Calculated properties

Ti(OH)3-NHTi(OH)3 + NH3 reaction in water (Ti–N cleavage, cluster model of an oxidized Ti nitride surface), 3 additional explicit H₂O, etchant at 1 mol L⁻¹, path starting with binding of the new group at the metal center / ωB97M-V/SMD//B3LYP-D4 (remark: this method missed its lab check; no saddle was found, so a constrained structure stands in for it; includes the metal's uptake of water; the metal may hold too few waters; forms with a further bridge, which can be much lower, were left out) / ΔE_elec of the Ti–N bond-breaking transition state TS2 vs. separated reactants: -91.8 kJ mol⁻¹
aqueous Si-H bond oxidation of an edge Si(OH)-H on a Si₁₀ cluster model of H-terminated Si(100), by H2O2 (with NH3), multi-step oxidation pathway, 3 extra explicit waters, 1 mol L⁻¹ pre-associated etchant / ωB97M-V/SMD//B3LYP-D4 (remark: this method missed its lab check; probably too high, as this functional overestimates saddles with a long O-O bond) / ΔE(TS2) relative to separated reactants, H-O formation with Si-H and O-O cleavage and H transfer: 14.2 kJ mol⁻¹
wet-chemical oxidation of the Si-C bond in a SiOCH low-k dielectric (Si(OSiH3)2(OH)-CH3 cluster) by aqueous H2O2, 3 additional explicit water molecules, 1 M etchant, stepwise oxidation / ωB97M-V/SMD//B3LYP-D4 (remark: this method missed its lab check; probably too high, as this functional overestimates saddles with a long O-O bond) / TS2 electronic energy relative to the reactant asymptote, concerted C-O formation, Si-C and O-O cleavage with H transfer: 104.8 kJ mol⁻¹
breaking of the Ta-O bond in a cluster model of Ta2O5, TaO(OH)2-OTaO(OH)2, on reaction with HF2⁻ in the aqueous phase, 4 additional explicit H₂O, etchant at 1 mol L⁻¹, path starting with binding of the new group at the metal center / ωB97M-V/SMD//B3LYP-D4 (remark: this method missed its lab check; no saddle was found, so a constrained structure stands in for it; includes the metal's uptake of water; the metal may hold too few waters; forms with a further bridge, which can be much lower, were left out) / ΔE_el of the second saddle point vs. separated reactants, Ta-F forms and H transfer: -170.2 kJ mol⁻¹